We ran HSE06 on r²SCAN geometries on an In atom (bonded to 5 O at 2.07 to 2.25 Å) in amorphous InGaZnO4 (defect-free, quenched sample 8) (remark: such values missed their lab check, which had only other elements; a learned potential made the glass) and found that its ¹¹⁵In quadrupole coupling C_Q (eQV_zz/h) is -226 MHz.